Computed values

DFT (PBEsol) predicts that a freestanding sheet of Sn<sub>2</sub>GeSb<sub>6</sub>Te<sub>12</sub> (remark: doubtful: it includes the strain energy of another functional's geometry) has a mixing enthalpy ΔH<sub>mix</sub> with respect to GeSb<sub>2</sub>Te<sub>4</sub> and SnSb<sub>2</sub>Te<sub>4</sub> in the same 2D structure of 3.095 meV per atom.